Calculated properties

Fe2Co2Ni (space group R3m), (11-20) surface, 3.7 Å film; PBEsol; theoretical band gap 0.00 eV
NiIn6Bi2 (space group P31m); PBEsol; lattice constant a 7.946 Å; lattice constant c 4.118 Å
KNaPdSe2 (space group #36); PBEsol+DMFT; largest lasting moment of a d shell in the paramagnet 0.000 μB; largest instantaneous moment of a d shell 0.773 μB
BaNiO3 (space group #186), As replacing Ni, 1 of 6 replaced; SCAN+rVV10; net spin moment of the cell 1 μB; largest spin moment on one atom 0.580 μB
Au4InPd (space group #12), neutral missing Pd atom, 36 atoms per supercell, pure elements as reference; PBEsol; defect formation energy 0.94 eV
AgCu4Pt3 (space group #25); PBEsol; bulk modulus 199 GPa
N2Si (space group #205), Nb replacing Si, 1 of 16 replaced; r2SCAN; net spin moment of the cell 1 μB
Cd2Ga3VZn (space group #12); PET-MAD-S 1.6 (machine-learned potential); energy of formation 0.01 eV/atom
Ca2MgPt2 (space group #71); r2SCAN+rVV10+SOC; density of states within about 0.2 eV of the Fermi level 0.398 states/eV per atom
Sc5CuS8 (space group F-43m); r2SCAN; hole mass (harmonic mean over directions) 1.243 m_e
SrHfSb2 (space group R-3m); PBEsol; volume 28.9 Å³/atom
Al10Cu2Pt3 (space group #139), Co replacing Cu, 1 of 4 replaced; MACE-MPA-0 (machine-learned potential); substitution energy -0.51 eV
ordered SrZr0.5Ti0.5O3 (space group #87), neutral Ti-on-Sr antisite, 30-atom host supercell; r2SCAN; mean outward shift of the defect site's first shell of neighbours -0.060 Å; largest shift of a host atom 0.753 Å
Cr2MnTi (space group #216), Sn replacing Cr (next to 4 Cr and 4 Ti), 1 of 16 replaced; AM05 (remark: doubtful: it includes the strain energy of another functional's geometry); substitution energy 1.01 eV
CaPbS2Sn2Te2 (space group #74); r2SCAN; volume 29.5 Å³/atom
Ni7Sn (space group #225), Co replacing Ni (next to 12 Ni), 1 of 28 replaced; LDA (remark: doubtful: it includes the strain energy of another functional's geometry); substitution energy 0.00 eV